Calculated properties

fluorinated monoclinic HfO2(001), with 7.6 bridging F per nm², C atom (bonded to 3 H and C) of intact adsorbed EtOH, coverage 0.95 per nm² by PBEsol ΔSCF on r2SCAN+rVV10 geometries (remark: its lab check passed, but had no case like this; one of several forms of this termination; the surface is metastable, as it has a lower form) => C 1s core ionization energy (relative to the vacuum level of the surface with no adsorbate, calibrated using one experimental peak) 290.90 eV